Simulation summary

Task: estimate the r2SCAN meta-GGA result for tetragonal Rb$_7$Al$_3$O$_8$ (No. 119).
Answer: net magnetization 0.00 Bohr magnetons per atom

Q: What does DFT (PBEsol) give for Ni4As3Se2 (R3m)?
A: The net magnetization is 0.00 Bohr magnetons per atom.